With r2SCAN+rVV10, we obtain for La₆Sb₂AsSe₃ in C2/m, monoclinic an unscreened Drude plasma energy of 3.37 eV, a smallest principal value of unscreened ħω_p of 3.14 eV, a lowest bulk plasmon energy of 1.34 eV, a width Δ(ħω) of the transparency band above the plasmon of 0.31 eV, a percentage of solar radiation absorbed by an opaque slab of 60 % and a VLT (10 nm film) of 54 %.